{"formula": "monoclinic Br2 I1 Sn1", "sg": "#12", "case": "(001) in-plane biaxial strain of -1%", "xc": "evGW0@r2SCAN", "calculated energy gap [eV]": 4.45}
{"formula": "monoclinic In1 La1 Sr2 Te4", "sg": "#10", "xc": "PBEsol+D3", "Hill shear modulus [GPa]": 22.12, "VRH Young's modulus [GPa]": 55.79, "polycrystalline Poisson's ratio ν (Hill average)": 0.261, "polycrystalline P-wave velocity [km s⁻¹]": 3.493, "vt (polycrystal) [km s⁻¹]": 1.985, "elastic-constant Debye temperature TD [K]": 201.4}
{"formula": "monoclinic Ag3 P11", "sg": "#8", "case": "3 GPa", "xc": "revTPSS", "average electron effective mass [m_0]": 0.44}
{"formula": "tetragonal Co2 La3 N6", "sg": "#139", "xc": "PBEsol", "volume per atom [Å³/atom]": 12.7}
{"formula": "tetragonal Ge1 N4 Y2 Zn1", "sg": "#121", "xc": "HSE06", "calculated direct band gap [eV]": 2.899}
{"formula": "triclinic Cl6 O1 S1 Ti1", "sg": "#2", "case": "(001) in-plane biaxial strain of -3%", "xc": "rev-vdW-DF2", "average electron effective mass [m_0]": 2.42}
{"formula": "orthorhombic Cu2GeSe3", "sg": "Imm2", "xc": "EV93", "calculated energy gap [eV]": 0.00, "experiment": "band gap 0.8 eV (thermal gap)"}
{"formula": "stannite Cu2HgSnS4", "case": "(001) in-plane biaxial strain of -2%", "xc": "PET-OMat-S (machine-learned potential)", "E(ε) − E(0) [meV/atom]": 3.877, "average of the two in-plane principal stresses (tension taken as positive) [GPa]": -1.464}
{"formula": "monoclinic Bi1 O3 Sc1", "sg": "#9", "case": "under uniaxial strain of +1.5% in the [001] direction, other dimensions fixed", "xc": "B3PW91", "calculated direct band gap [eV]": 4.397}
{"formula": "hexagonal Co3 Si1", "sg": "#194", "case": "under uniaxial strain of +2% in the [0001] direction", "xc": "HSE06", "calculated energy gap [eV]": 0.00, "experiment": "unstrained Co3 Si1 (phase not stated): band gap 0 eV (metallic, no gap)"}
{"formula": "orthorhombic Au1 C6 F5", "sg": "#63", "xc": "rev-vdW-DF2", "calculated direct band gap [eV]": 2.508}
{"formula": "monoclinic Ag1 In1 Sn1", "sg": "#12", "case": "under uniaxial strain of +1% in the [001] direction", "xc": "HSE06", "remark": "doubtful: it relaxed to a cell whose proportions differ from the given one's by over 8%", "volume per atom [Å³/atom]": 25.0}
{"formula": "rhombohedral Fe17 La2", "sg": "#166", "xc": "MACE-MPA-0 (machine-learned potential)", "remark": "without LO-TO splitting", "highest phonon wavenumber at q = 0 (without LO–TO splitting) [cm^-1]": 235}
{"formula": "tetragonal Au1 Cu1 Ga2 La1", "sg": "#119", "xc": "PBEsol", "formation energy from the elements [eV/atom]": -0.56}
{"formula": "hexagonal Cu2 Ga1 Zr1", "sg": "#194", "xc": "PET-MAD-S 1.6 (machine-learned potential)", "min. optical phonon freq. at Γ (imag. as negative) [cm^-1]": 108.9}
{"formula": "tetragonal Ag1 In2 Mn1 Te4", "sg": "#121", "case": "(001) in-plane biaxial strain of -1.5%", "xc": "HSEsol", "net magnetization [μ_B/atom]": 0.51}
{"formula": "orthorhombic Cr1 O3 Si1", "sg": "#51", "case": "using the ZnSiO3 cell parameters", "xc": "HSE06", "calculated energy gap [eV]": 2.92}
{"formula": "monoclinic Ag2 Cu1 Fe1 O4", "sg": "#10", "xc": "MACE-MPA-0 (machine-learned potential)", "volume per atom [Å³/atom]": 12.6}
{"formula": "monoclinic Cs1 H1 P1", "sg": "#12", "case": "using the CsAsH cell parameters", "xc": "r2SCAN", "elastic-constant Debye temperature TD [K]": 125.3}
{"formula": "rhombohedral Be2 Cd3 S4 Te1", "sg": "#160", "xc": "HSE06", "average electron effective mass [m_0]": 0.22}
{"formula": "GaAl2BSb4", "sg": "Imm2", "xc": "PET-OMat-S (machine-learned potential)", "formation energy from the elements [eV/atom]": 0.35}
{"formula": "monoclinic As3 W1 Y1", "sg": "#11", "case": "(001) in-plane biaxial strain of -1%", "xc": "r2SCAN", "maximum distance from W to its first-shell neighbors [Å]": 2.623, "out-of-plane strain ε⊥ for the (001) orientation [%]": 0.763}
{"formula": "Au2GeO3", "sg": "Cc", "xc": "SevenNet-l3i5 (machine-learned potential)", "min. optical phonon freq. at Γ (imag. as negative) [cm^-1]": 25.41}
{"formula": "orthorhombic Bi3 Cu1 In3", "sg": "#42", "xc": "PET-OMAD-S (machine-learned potential)", "remark": "doubtful: it relaxed to a cell whose proportions differ from the given one's by over 8%", "volume per atom [Å³/atom]": 25.4}
{"formula": "tetragonal Hg2 Mg1 S2 Se1", "sg": "#107", "xc": "HSE06", "calculated energy gap [eV]": 0.00}
{"formula": "tetragonal Ir1 La2 O5", "sg": "#87", "case": "(100) in-plane biaxial strain of +1.6%", "xc": "r2SCAN", "volume per atom [Å³/atom]": 15.1}
{"formula": "rhombohedral Pb1 S1 Se4 Zn4", "sg": "#160", "xc": "PBEsol", "volume per atom [Å³/atom]": 19.5}
{"formula": "tetragonal Ba3 Ni2 O6", "sg": "#139", "case": "(100) in-plane biaxial strain of -0.8%", "xc": "r2SCAN", "mean density of states in a window of roughly ±0.4 eV centred on EF [states/eV per atom]": 0.528, "electron spin polarization in an energy window around EF [%]": 28.12, "largest atomic spin magnetic moment [μ_B]": 0.959, "E(ε) − E(0) [meV/atom]": 1.144, "average of the two in-plane principal stresses (tension taken as positive) [GPa]": -1.296}
{"formula": "cubic Fe1 Hf1 O6 Sr2", "sg": "#225", "xc": "r2SCAN", "formation energy from the elements [eV/atom]": -2.94}
{"formula": "CrRh2Se4", "sg": "C2/m", "case": "spins parallel", "xc": "LDA", "net magnetization [μ_B/atom]": 0.34}
{"formula": "rhombohedral Hg5 Se4 Te1", "sg": "#160", "xc": "PBEsol", "volume per atom [Å³/atom]": 30.1}
{"formula": "monoclinic Cu1 Sb1 Te2", "sg": "#11", "case": "using the NbCuTe2 cell parameters", "xc": "r2SCAN", "mean density of states in a window of roughly ±0.2 eV centred on EF [states/eV per atom]": 0.260}